Simulation summary

We ran r2SCAN+rVV10 on Zr5Te6 [P-3m1] and found that its mean Bader charge (Zr) is 1.38 e and its mean Bader charge (Te) is -1.15 e.

When ZnSbAsO6 [P-31c] is calculated with DFT-r2SCAN, the mean Bader charge (Zn) is 1.46 e, the mean Bader charge (Sb) is 3.07 e, the mean Bader charge (As) is 2.86 e and the mean Bader charge (O) is -1.23 e.

We ran DFT-r2SCAN on orthorhombic La3Ni4Sn4 [Immm] and found that its mean Bader charge (La) is 1.53 e, its mean Bader charge (Ni) is -0.60 e and its mean Bader charge (Sn) is -0.54 e.

We ran DFT-r2SCAN on MgCoRh2N [P4/mmm] and found that its mean Bader charge (Mg) is 1.61 e, its mean Bader charge (Co) is 0.40 e, its mean Bader charge (Rh) is -0.43 e and its mean Bader charge (N) is -1.16 e.

We ran r2SCAN+rVV10 on tetragonal Cs4Sc6CCl13 [I41/amd] and found that its mean Bader charge (Cs) is 0.86 e, its mean Bader charge (Sc) is 1.62 e, its mean Bader charge (C) is -2.57 e and its mean Bader charge (Cl) is -0.82 e.

We ran DFT-r2SCAN on monoclinic CsRb3K2F6 [C2/m] and found that its mean Bader charge (Cs) is 0.89 e, its mean Bader charge (Rb) is 0.88 e, its mean Bader charge (K) is 0.88 e and its mean Bader charge (F) is -0.88 e.

We ran DFT-r2SCAN on BaNb4O5F [P4/mmm] and found that its mean Bader charge (Ba) is 1.64 e, its mean Bader charge (Nb) is 1.45 e, its mean Bader charge (O) is -1.32 e and its mean Bader charge (F) is -0.83 e.

When Sr3MgAu3 [C2/m] is calculated with DFT-r2SCAN, the mean Bader charge (Sr) is 1.33 e, the mean Bader charge (Mg) is 1.32 e and the mean Bader charge (Au) is -1.77 e.

We ran r2SCAN+U on CuRuO4 [P21/c] and found that its mean Bader charge (Cu) is 1.30 e, its mean Bader charge (Ru) is 2.25 e and its mean Bader charge (O) is -0.89 e.

When tetragonal Ba2Mg4ZnGa3 [P-4m2] is calculated with DFT-r2SCAN, the mean Bader charge (Ba) is 1.18 e, the mean Bader charge (Mg) is 1.30 e, the mean Bader charge (Zn) is -1.20 e and the mean Bader charge (Ga) is -2.12 e.

When rhombohedral Sr2IrCu [R3m] is calculated with r2SCAN+rVV10, the mean Bader charge (Sr) is 0.97 e, the mean Bader charge (Ir) is -1.56 e and the mean Bader charge (Cu) is -0.37 e.

We ran r2SCAN+rVV10 on K2LaInI6 [R3] and found that its mean Bader charge (K) is 0.84 e, its mean Bader charge (La) is 1.89 e, its mean Bader charge (In) is 0.66 e and its mean Bader charge (I) is -0.71 e.

When monoclinic RbPHS3 [C2/m] is calculated with DFT-r2SCAN, the mean Bader charge (Rb) is 0.85 e, the mean Bader charge (P) is 1.40 e, the mean Bader charge (H) is 0.25 e and the mean Bader charge (S) is -0.83 e.

We ran DFT-r2SCAN on tetragonal YScMg [P4/nmm] and found that its mean Bader charge (Mg) is -0.41 e.

We ran DFT-r2SCAN on FeB-type YNi [Pnma] and found that its mean Bader charge (Y) is 1.49 e and its mean Bader charge (Ni) is -1.49 e.

We ran r2SCAN+rVV10 on NaBiMnSe3 [P21/m] and found that its mean Bader charge (Na) is 0.87 e, its mean Bader charge (Bi) is 1.16 e, its mean Bader charge (Mn) is 1.00 e and its mean Bader charge (Se) is -1.01 e.